Simulation summary

Formula & Symmetry & Case & experimental value & Functional & Remark & Result \\
\hline
V3Mo3Si2 & R32 & (10-10) surface, 3.9 Å film & - & DFT (PBEsol) & - & surface energy 2.98 J/m² \\
Hf2ZrN & Cmmm & (100) surface, 7.2 Å film & - & r2SCAN meta-GGA & - & density of states within about 0.2 eV of the Fermi level 0.772 states/eV per atom \\
ordered CdSe0.2Te0.8(100) surface & I-4m2 & 9.1 Å film & - & MACE-MPA-0 (machine-learned potential) & - & surface energy 0.17 J/m² \\
Co2Pd & P-62m & (10-10) surface, 3.9 Å film & - & HSE06 hybrid DFT & - & work function 4.57 eV \\
TaW4S8Se2 & Cm & sheet, 1 layer & - & HSE06+D3(BJ) & - & calculated band gap 0.00 eV \\
ZrW2MoS8 & Cm & neutral W vacancy, 24-atom cell, from the pure elements & - & r2SCAN+SOC & doubtful: it includes the strain energy of another functional's geometry & formation energy 5.80 eV \\
Ge3Si3N8 & Cc & neutral Si vacancy (site 1 of 3), 28-atom cell & - & LAK & - & calculated widest gap near the Fermi level 2.478 eV; calculated gap between filled and empty levels 0.000 eV \\
Ta2NbWS8 & P3m1 & vanadium replacing Ta (site 2 of 2), 1 in 6 & - & HSE06 hybrid DFT & doubtful: the cells may be in different spin or electronic states, so their differences needn't come from the stated change & density of states within about 0.4 eV of the Fermi level 0.175 states/eV per atom \\
ordered Hf0.75Ti0.25Te2 & R-3m & - & - & r2SCAN meta-GGA & - & density of states within about 0.4 eV of the Fermi level 0.275 states/eV per atom \\
VRuCoGa & P4mm & - & - & PET-OMat-S (machine-learned potential) & - & shear modulus (Hill average) 84.33 GPa; Young's modulus (Hill average) 221.2 GPa; elastic constant C11 282.6 GPa; elastic constant C12 159.8 GPa; elastic constant C13 149.0 GPa; elastic constant C33 279.5 GPa \\
Ga2S3 (gallium(III) sulfide) & Cmc2_1 & two-dimensional crystal, 2 layers & bulk Ga2S3 (α, monoclinic, Cc): optical gap = 3.44 eV & mBEEF & - & calculated band gap 2.40 eV \\
VRuGa & I4mm & (110) surface, 10.6 Å film & - & r2SCAN+SOC & - & work function 4.76 eV \\
Ag3BiSe4 & Pmn21 & As substituting for Se (site 1 of 3), 1 in 16 & - & r2SCAN+SOC & doubtful: it includes the strain energy of another functional's geometry & substitution energy 0.92 eV \\
Hf2VC3 & I4/mmm & (110) surface, 9.0 Å film & - & r2SCAN+SOC & - & work function 3.72 eV \\
ordered Zn0.75Hg0.25S0.25Se0.25Te0.5 & Fmm2 & - & - & r2SCAN meta-GGA & - & hole mass (harmonic mean over directions) 0.187 m_e; energy of mixing from Zn4SSeTe2 and Hg4SSeTe2 in the P-4m2 structure 7.365 meV/atom \\
Pt5GaBi & P4/mmm & Sn(Bi), 1 in 4 & - & DFT (PBEsol) & - & density of states within about 0.4 eV of the Fermi level 0.399 states/eV per atom \\